Calculated properties

Q: What does r2SCAN+rVV10 give for the band of the antisymmetric Ru-C stretch of CH bonded to two C and Ru (mixed with the skeletal bend at CH bonded to two C and Ru; one mode per cell) at the reacting site before the step O-Ru(C5H5)* + HCOOH → O-Ru(O2CH)* + CpH (earlier: RuCp2 binds at O-H and loses Cp as CpH) on α-cristobalite SiO2(101) with 4.9 single silanols per nm² (1.6 nm² cell)?
A: The ⟨d⟩ of the stretching bonds is 2.087 Å, the Cartesian force constant of the bonded pair projected onto the bond axis is 9.7 eV/Å² and the contribution of the assigned motion to the band is 68 %.